{"compound": "Ca2AlNbO6", "space_group": "P4/mmm", "system": "with the lattice vectors of Sr2AlNbO6", "method": "DFT (PBEsol)", "mean nearest-neighbour (NN) spacing [Å]": 2.061, "average Ca-site bond length (12 nearest neighbors) [Å]": 2.779}